DFT results

aqueous-phase ligand exchange between [GaF3(H2O)3] and F⁻ yielding [GaF4(H2O)2]⁻ + H2O | PBE0-D3(BJ)/SMD//B3LYP-D4 with no outer waters (remark: the same calculation in ωB97M-V/SMD missed its lab check; the method's mean absolute error on like measurements is 8.8 log units) | log₁₀ K_bind (25 °C) 14.5
aqueous equilibrium [Au(H2O)2]⁺ + SO4²⁻ ⇌ [Au(SO4)(H2O)]⁻ + H2O, ligand, in any protonation state: sulfate | ωB97M-V/C-PCM//B3LYP-D4 with no outer waters (remark: the same calculation in ωB97M-V/SMD missed its lab check) | log₁₀ K_bind (25 °C) 13.7
[Ru(NH3)(H2O)5]³⁺ + NH3 ⇌ [Ru(NH3)2(H2O)4]³⁺ + H2O in water | ωB97M-V/C-PCM//B3LYP-D4 with no outer waters (remark: the same calculation in ωB97M-V/SMD missed its lab check) | log₁₀ K_bind (25 °C) 13.1
aqueous equilibrium [Ce(SO4)(H2O)7]⁺ + SO4²⁻ ⇌ [Ce(SO4)2(H2O)6]⁻ + H2O, ligand, in any protonation state: sulfate | ωB97M-V/SMD//B3LYP-D4 with 12 explicit outer waters (remark: this method missed its lab check; the method's mean absolute error on like measurements is 1.8 log units) | log₁₀ K_bind (25 °C) 4.3 | Δ_rG° at 25 °C -24.8 kJ mol⁻¹
[Fe(H2O)6]3+ + C2H3O3- = [Fe(C2H3O3)(H2O)4]2+ + 2 H2O (aqueous), ligand, in any protonation state: glycolate | ωB97M-V/SMD//B3LYP-D4 with no outer waters (remark: this method missed its lab check; the method's mean absolute error on like measurements is 8.1 log units) | log₁₀ K_bind (25 °C) 14.1 | Δ_rG° at 25 °C -80.7 kJ mol⁻¹
aqueous-phase equilibrium with reactants [Ag(H2O)5]⁺ + C2H3N3 and products [Ag(C2H3N3)(H2O)2]⁺ + 3 H2O, ligand, in any protonation state: 1,2,4-triazole | ωB97M-V/SMD//B3LYP-D4 with no outer waters (remark: this method missed its lab check; the method's mean absolute error on like measurements is 8.1 log units; a structure keeps a stray imaginary mode) | log₁₀ K_bind (25 °C) 4.2 | Δ_rG° at 25 °C -24.1 kJ mol⁻¹
[Ga(H2O)6]³⁺(aq) + C3H5NO2S²⁻(aq) ⇌ [Ga(C3H5NO2S)(H2O)3]⁺(aq) + 3 H2O, ligand, in any protonation state: L-cysteinate | ωB97M-V/C-PCM//B3LYP-D4 with no outer waters (remark: the same calculation in ωB97M-V/SMD missed its lab check) | log₁₀ K_bind (25 °C) 51.9
[Cu(H2O)4]^+ + C2H2O2S^2- = [Cu(C2H2O2S)(H2O)2]^- + 2 H2O (aqueous), ligand, in any protonation state: thioglycolate | ωB97M-V/SMD//B3LYP-D4 with 12 explicit outer waters plus a DLPNO-CCSD(T) correction found without them (remark: the same calculation in ωB97M-V/SMD missed its lab check; the method's mean absolute error on like measurements is 2.3 log units) | log₁₀ K_bind (25 °C) 14.5
the aqueous equilibrium [Al(H2O)6]³⁺ + C7H4O3²⁻ ⇌ [Al(C7H4O3)(H2O)4]⁺ + 2 H2O, ligand, in any protonation state: salicylate | ωB97M-V/SMD//B3LYP-D4 with no outer waters (remark: this method missed its lab check; the method's mean absolute error on like measurements is 8.1 log units) | log₁₀ K_bind (25 °C) 34.7 | Δ_rG° at 25 °C -197.9 kJ mol⁻¹
aqueous-phase reaction [Cd(H2O)7]²⁺ + C2H8N2 → [Cd(C2H8N2)(H2O)4]²⁺ + 3 H2O, ligand, in any protonation state: ethylenediamine | ωB97M-V/C-PCM//B3LYP-D4 with no outer waters (remark: the same calculation in ωB97M-V/SMD missed its lab check) | log₁₀ K_bind (25 °C) 14.8
reaction [Co(H2O)6]²⁺ + NO3⁻ ⇌ [Co(NO3)(H2O)5]⁺ + H2O in aqueous solution, ligand, in any protonation state: nitrate | r2SCAN-D4/SMD//B3LYP-D4 with no outer waters (remark: the same calculation in ωB97M-V/SMD missed its lab check; the method's mean absolute error on like measurements is 8.8 log units) | log₁₀ K_bind (25 °C) 2.8
the aqueous equilibrium [Ru(NH3)4(H2O)2]³⁺ + NH3 ⇌ [Ru(NH3)5(H2O)]³⁺ + H2O | PBE0-D3(BJ)/SMD//B3LYP-D4 with 12 explicit outer waters (remark: the same calculation in ωB97M-V/SMD missed its lab check; the method's mean absolute error on like measurements is 2.2 log units) | log₁₀ K_bind (25 °C) 4.2
formation of [Sr(H2PO4)(H2O)7]⁺ from [Sr(H2O)9]²⁺ and H2PO4⁻ with release of 2 H2O in aqueous solution, ligand, in any protonation state: phosphate | PBE0-D3(BJ)/SMD//B3LYP-D4 with no outer waters (remark: the same calculation in ωB97M-V/SMD missed its lab check; the method's mean absolute error on like measurements is 8.8 log units) | log₁₀ K_bind (25 °C) 4.1
reaction [Mg(H2O)6]²⁺ + H2PO4⁻ ⇌ [Mg(H2PO4)(H2O)5]⁺ + H2O in aqueous solution, ligand, in any protonation state: phosphate | PBE0-D3(BJ)/SMD//B3LYP-D4 with no outer waters (remark: the same calculation in ωB97M-V/SMD missed its lab check; the method's mean absolute error on like measurements is 8.8 log units) | log₁₀ K_bind (25 °C) 4.4
conversion of [Co(H2O)6]²⁺ to dissolved [Co(H2P2O7)(H2O)4] in water with uptake of one H2P2O7²⁻ and loss of 2 H2O, ligand, in any protonation state: pyrophosphate | LC-ωPBE-D3(BJ)/SMD//B3LYP-D4 with no outer waters (remark: the same calculation in ωB97M-V/SMD missed its lab check; the method's mean absolute error on like measurements is 8.8 log units) | log₁₀ K_bind (25 °C) 13.3
formation of [Pb(C3H4N2)(OH)(H2O)2]⁺ from [Pb(H2O)6]²⁺ and C3H3N2⁻ with release of 3 H2O in aqueous solution, ligand, in any protonation state: imidazole | PBE0-D3(BJ)/SMD//B3LYP-D4 with 12 explicit outer waters (remark: the same calculation in ωB97M-V/SMD missed its lab check; the method's mean absolute error on like measurements is 2.2 log units) | log₁₀ K_bind (25 °C) 10.7
aqueous equilibrium [Ce(H2O)9]⁴⁺ + HPO4²⁻ ⇌ [Ce(H2PO4)(OH)(H2O)6]²⁺ + 2 H2O, ligand, in any protonation state: phosphate | r2SCAN-D4/SMD//B3LYP-D4 with 12 explicit outer waters (remark: the same calculation in ωB97M-V/SMD missed its lab check; the method's mean absolute error on like measurements is 1.9 log units) | log₁₀ K_bind (25 °C) 8.9
[Fe(H2O)6]³⁺ + C2H3N ⇌ [Fe(C2H3N)(H2O)5]³⁺ + H2O in water, ligand, in any protonation state: acetonitrile | r2SCAN-D4/SMD//B3LYP-D4 with no outer waters (remark: the same calculation in ωB97M-V/SMD missed its lab check; the method's mean absolute error on like measurements is 8.8 log units) | log₁₀ K_bind (25 °C) -1.1
formation of [Sn(C2H3N3)(OH)(H2O)2]⁺ from [Sn(H2O)5]²⁺ and C2H2N3⁻ with release of 2 H2O in aqueous solution, ligand, in any protonation state: 1,2,4-triazole | r2SCAN-D4/SMD//B3LYP-D4 with no outer waters (remark: the same calculation in ωB97M-V/SMD missed its lab check; the method's mean absolute error on like measurements is 8.8 log units) | log₁₀ K_bind (25 °C) 15.9
conversion of [Co(H2O)6]²⁺ to the neutral complex [Co(HPO4)(H2O)5] in aqueous solution by uptake of HPO4²⁻ and loss of H2O, ligand, in any protonation state: phosphate | ωB97M-V/SMD//B3LYP-D4 with 12 explicit outer waters (remark: this method missed its lab check; the method's mean absolute error on like measurements is 1.8 log units) | log₁₀ K_bind (25 °C) 4.7 | Δ_rG° at 25 °C -26.7 kJ mol⁻¹
the aqueous equilibrium [Au(H2O)2]⁺ + S2O3²⁻ ⇌ [Au(S2O3)(H2O)]⁻ + H2O, ligand, in any protonation state: thiosulfate | ωB97M-V/SMD//B3LYP-D4 with no outer waters (remark: this method missed its lab check; the method's mean absolute error on like measurements is 8.1 log units) | log₁₀ K_bind (25 °C) 25.1 | Δ_rG° at 25 °C -143.2 kJ mol⁻¹
formation of [Co(C5H8NO2)(H2O)4]⁺ from [Co(H2O)6]²⁺ and C5H8NO2⁻ with release of 2 H2O in aqueous solution, ligand, in any protonation state: L-prolinate | ωB97M-V/SMD//B3LYP-D4 with 12 explicit outer waters (remark: this method missed its lab check; the method's mean absolute error on like measurements is 1.8 log units) | log₁₀ K_bind (25 °C) 9.2 | Δ_rG° at 25 °C -52.4 kJ mol⁻¹
the aqueous equilibrium [RhCl5(H2O)]²⁻ + Cl⁻ ⇌ [RhCl6]³⁻ + H2O | ωB97M-V/C-PCM//B3LYP-D4 with no outer waters (remark: the same calculation in ωB97M-V/SMD missed its lab check) | log₁₀ K_bind (25 °C) -0.4
formation of [Zn(C6H4NO2)(H2O)4]⁺ from [Zn(H2O)6]²⁺ and C6H4NO2⁻ with release of 2 H2O in aqueous solution, ligand, in any protonation state: picolinate | ωB97M-V/SMD//B3LYP-D4 with 12 explicit outer waters (remark: this method missed its lab check; the method's mean absolute error on like measurements is 1.8 log units) | log₁₀ K_bind (25 °C) 7.5 | Δ_rG° at 25 °C -42.5 kJ mol⁻¹